Calculated properties

When a bismuth substitutional on dysprosium ($\mathrm{Bi_{Dy}}$) in C-type Dy$_{2}$O$_{3}$ (substitutional site 8a, coordination number 6 with O ligands, mean bond length at the site 2.28 Å) is calculated with r2SCAN, the nearest-neighbour Bi–O distance, charge state +2 is 2.14 Å and the Bi displacement from the ideal lattice site, charge state +2 is 0.01 Å.